Calculated properties

Compound; Space group; Functional; Result
rhombohedral Al₃Hf₃C₅; R3m; r2SCAN; "theoretical density 8.56 g/cm^3; energy relative to competing phases 29 meV/atom; E_coh per atom 6.86 eV atom⁻¹; density of states at the Fermi level 0.08 per eV per atom"
xenotime-type scandium arsenate (310); -; r2SCAN; surface energy per unit area 0.86 J/m^2
orthorhombic SrCN₂ (strontium cyanamide); Pnnm; r2SCAN+rVV10; "min ω_opt(Γ) 38 cm⁻¹; ω_max(Γ) with LO–TO splitting 2174 cm⁻¹"
monoclinic MgRbCsGeTe₄; C2; r2SCAN+rVV10; computed lowest direct bandgap 1.62 eV